DFT results

We ran HSE06 on an adatom of H on free-standing monolayer WS2 (2H) under 2% biaxial tension (remark: the same atoms are lower as another defect; such values missed their lab check) and found that its (+/0) defect level above the top of the valence band is 1.17 eV, its (+/0) defect level below the bottom of the conduction band is 0.71 eV and its defect level ε(+1/0) with respect to the vacuum level is -4.86 eV.
When a substitutional Sb impurity at the Ga site in gallium nitride (GaN) (net spin moment: 0 μB for charge +2, 1 μB for charge +1) is calculated with DD-r²SCAN, the (2+/+) defect level above the top of the valence band is 2.83 eV and the (2+/+) defect level below the bottom of the conduction band is 0.86 eV.
When interstitial Cr in monoclinic ZrO2 (P21/c) is calculated with DD-RSH-CAM (remark: a lower state may be missing; less sure for a partly filled d or f shell; a charge may not be stable; this method missed its lab check), the (+/0) defect level above the top of the valence band is 5.60 eV, the (+/0) defect level below the bottom of the conduction band is 0.68 eV, the (0/-) defect level above the top of the valence band is 5.74 eV and the (0/-) defect level below the bottom of the conduction band is 0.55 eV.
We ran DD-RSH-CAM on a substitutional Sn impurity at the Se site in zinc selenide (ZnSe) and found that its (4+/3+) defect level above the top of the valence band is 0.70 eV, its (4+/3+) defect level below the bottom of the conduction band is 2.39 eV, its (3+/+) defect level above the top of the valence band is 0.81 eV, its (3+/+) defect level below the bottom of the conduction band is 2.27 eV, its (+/0) defect level above the top of the valence band is 1.34 eV and its (+/0) defect level below the bottom of the conduction band is 1.74 eV.
We ran r2SCAN on a substitutional N impurity at the O site in β-Ga2O3 (C2/m, monoclinic) (lowest formation energy configuration for each q) (remark: its two charges lie on unlike sites or axes; not checked against measurements) and found that its (0/-) defect level above the top of the valence band is 1.72 eV, its rate of change with pressure of ET − EV for the (0/-1) level is 11 meV/GPa and its shift per unit pressure of the (0/-1) trap depth measured from the conduction band edge, EC − ET is 34 meV/GPa. As measured, Ga2O3 (β, C2/m) has a defect level above the valence band of 0.165 eV (film, for N, acceptor).
We ran HSE06 + a hydrogenic model with r²SCAN's band mass on a substitutional Cl impurity at the O site in zinc oxide (ZnO) (remark: the host's gap may be too narrow; this method missed its lab check) and found that its (+/0) defect level above the top of the valence band is 2.51 eV and its (+/0) defect level below the bottom of the conduction band is 0.03 eV.
When a substitutional Sn impurity at the Y site in β-YF3 is calculated with HSE06 (remark: the host's gap may be too narrow; this method missed its lab check), the (+/-) defect level above the top of the valence band is 4.93 eV and the (+/-) defect level below the bottom of the conduction band is 5.34 eV.
When a substitutional B impurity at the C site neighboring a H interstitial in 3C-SiC (F-43m, cubic) (lowest formation energy configuration for each q) is calculated with DD-r²SCAN (remark: not checked against measurements), the (+/0) defect level above the top of the valence band is 0.17 eV, the rate of change with pressure of ET − EV for the (+1/0) level is 1 meV/GPa and the shift per unit pressure of the (+1/0) trap depth measured from the conduction band edge, EC − ET is -3 meV/GPa.
We ran HSE06 on Hf vacancy in freestanding monolayer 1T-HfS2 (remark: one charge is never the lowest in HSE06 (negative U); such values missed their lab check) and found that its (-/2-) defect level above the top of the valence band is 1.37 eV, its (-/2-) defect level below the bottom of the conduction band is 0.82 eV and its defect level ε(-1/-2) with respect to the vacuum level is -5.69 eV.
We ran HSE06 + a hydrogenic model with r²SCAN's band mass on interstitial P in rutile GeO2 (P42/mnm) (remark: a lower state may be missing; the host's gap may be too narrow; this method missed its lab check) and found that its (3+/2+) defect level above the top of the valence band is 3.61 eV, its (3+/2+) defect level below the bottom of the conduction band is 0.20 eV, its (2+/+) defect level above the top of the valence band is 3.72 eV, its (2+/+) defect level below the bottom of the conduction band is 0.09 eV, its (+/0) defect level above the top of the valence band is 3.78 eV and its (+/0) defect level below the bottom of the conduction band is 0.02 eV.
When Ga vacancy (V_Ga) in an unsupported GaS monolayer is calculated with dielectric-dependent range-separated hybrid r²SCAN (remark: one charge is never the lowest in HSE06 (negative U); such values missed their lab check), the (+/0) defect level above the top of the valence band is 1.41 eV, the (+/0) defect level below the bottom of the conduction band is 2.88 eV, the defect level ε(+1/0) with respect to the vacuum level is -5.93 eV, the (0/-) defect level above the top of the valence band is 1.45 eV, the (0/-) defect level below the bottom of the conduction band is 2.84 eV and the defect level ε(0/-1) with respect to the vacuum level is -5.89 eV.
When Zr on Se's site in free-standing monolayer 1T-ZrSe2 is calculated with r²SCAN+rVV10 (remark: a carrier spreads over the cell; the same atoms are lower as another defect; such values missed their lab check), the (2+/+) defect level above the top of the valence band is 0.47 eV, the (2+/+) defect level below the bottom of the conduction band is 0.37 eV and the defect level ε(+2/+1) with respect to the vacuum level is -5.52 eV.
When an adatom of Cl on free-standing monolayer PdS2 (pentagonal) is calculated with r²SCAN+rVV10 (remark: such values missed their lab check), the (+/0) defect level above the top of the valence band is -0.24 eV, the (+/0) defect level below the bottom of the conduction band is 1.68 eV, the defect level ε(+1/0) with respect to the vacuum level is -6.00 eV, the (0/-) defect level above the top of the valence band is 1.29 eV, the (0/-) defect level below the bottom of the conduction band is 0.15 eV and the defect level ε(0/-1) with respect to the vacuum level is -4.47 eV.
We ran G0W0 from r²SCAN + r²SCAN relaxation energies on a Pt interstitial in B-Ta2O5 (remark: a lower state may be missing; spin-orbit coupling matters here, and is left out; less sure for a partly filled d or f shell; an unsure finite-size correction; the carriers may be the host's own; a charge may not be stable; the host's gap is unsure; not converged with the cell's size; not checked against measurements) and found that its (5+/4+) defect level above the top of the valence band is 0.18 eV.
We ran HSE06 on the N_O defect in amorphous InGaZnO4 with a low mass density of 4.75 g cm⁻³ (first shell of the O site before the defect is introduced: Ga at 1.84 Å, In at 2.04 and 2.11 Å) (remark: a learned potential made the glass; not checked against measurements, and a related check on crystals missed; one site in one model) and found that its (+/-) defect level above the top of the valence band is 1.38 eV.
When Zn on Sn's site in free-standing monolayer 1T-SnS2 is calculated with dielectric-dependent range-separated hybrid r²SCAN (remark: the same atoms are lower as another defect; an unsure charge correction; such values missed their lab check), the (2+/0) defect level above the top of the valence band is 1.03 eV, the (2+/0) defect level below the bottom of the conduction band is 2.55 eV and the defect level ε(+2/0) with respect to the vacuum level is -7.00 eV.